With r2SCAN meta-GGA, we obtain for Al16Pd3Y4 (203) (space group P4/mmm) a surface energy of 1.37 J m-2.
Calculations on Mg2K2O3 (space group P2_1/c) with r2SCAN meta-GGA yield a volumetric mass density of 2.77 g/cm³, an energy relative to competing phases of 23 meV/atom and a cohesive energy of 4.13 eV atom⁻¹.
With r2SCAN meta-GGA, we obtain for B20 manganese monogermanide (110) a workfunction of 4.68 eV.
Calculations on Pb3Zn3WO14P2 (space group P321) with r²SCANh, of the electrons alone, at long wavelengths yield a linear birefringence of 0.041 and an optical refractive index of 1.960.